compound  system  functional  remark  smallest of the three pseudocubic lattice parameters [Å]  length of the middle pseudocubic axis [Å]  largest pseudocubic lattice parameter [Å]
antipolar Pbca-ZrO2 with 3.12% of the host cations replaced by barium and 6.25% by niobium  stress-free, Zr29Nb2BaO64 SQS supercell, one configuration  r2SCAN+rVV10  not checked against measurements  5.045  5.102  5.273